{"formula": "monoclinic NaGeI₃", "sg": "No. 11", "xc": "r²SCAN+rVV10", "calculated minimum vertical band gap in the presence of SOC [eV]": 2.31}
{"formula": "triclinic LiPTeO₅", "sg": "No. 2", "xc": "r2SCAN meta-GGA", "calculated minimum vertical band gap in the presence of SOC [eV]": 4.32}
{"formula": "SrP2TeO8", "sg": "P21/c", "xc": "r2SCAN meta-GGA", "calculated minimum vertical band gap in the presence of SOC [eV]": 4.69}
{"formula": "hexagonal SrCaSn", "sg": "No. 189", "xc": "r2SCAN meta-GGA", "calculated minimum vertical band gap in the presence of SOC [eV]": 0.13}
{"formula": "Tl4HgCl4", "sg": "I4/m", "xc": "r²SCAN+rVV10", "calculated minimum vertical band gap in the presence of SOC [eV]": 2.15}
{"formula": "Rb2PbF4", "sg": "Pbam", "xc": "r2SCAN meta-GGA", "calculated minimum vertical band gap in the presence of SOC [eV]": 4.42}
{"formula": "orthorhombic YAgHfS₄", "sg": "No. 74", "xc": "r2SCAN meta-GGA", "calculated minimum vertical band gap in the presence of SOC [eV]": 1.07}
{"formula": "RbIO4", "sg": "I41/a", "xc": "r2SCAN meta-GGA", "calculated minimum vertical band gap in the presence of SOC [eV]": 3.27}